Simulation summary

HfZrCl4 (Pm) was studied in MACE-MPA-0+D3(BJ) (machine-learned potential) (remark: doubtful: it relaxed to a cell whose proportions differ from the given one's by over 8%), where its mixing energy relative to ZrCl2 and HfCl2 in the Fmm2 structure equals -3.818 meV atom⁻¹.